interstitial F in a stack of amorphous Ta2O5 between TiN(001) electrodes with 5.2 more O per nm², 2.0 Å from the electrode's outer plane at interface 1, 8.6×10¹³ per cm² / DFT-PBEsol (remark: one site in one model) / ΔN<sub>Bader</sub> of the electrode due to the defect (positive for electrons gained): -0.44 / q<sub>B</sub>(F), the net Bader charge: -0.64 e